DFT results

formula & symmetry & theory & remark & ΔH_mix relative to Zn₅S₄Te (I4̄) and Mg₅S₄Te (I4̄) [meV atom⁻¹] \\
\hline
Mg₄ZnS₄Te & I4̄ & OFR2 & doubtful: it includes the strain energy of another functional's geometry & 17.78 \\